According to r²SCAN, the (110) surface of epsilon-FeSi (space group P213) (no spin) has a work function of 5.2 eV.
At the r²SCAN level, the (210) surface of Nb6RhPd (space group Pm-3) shows a work function of 4.1 eV.
According to r²SCAN, the (116) surface of TbNi2Ge2 (space group I4/mmm) (no spin) has a work function of 4.0 eV.
According to r²SCAN, the (104) surface of Ti5Zn2Al (space group P4/mmm) has a work function of 4.4 eV.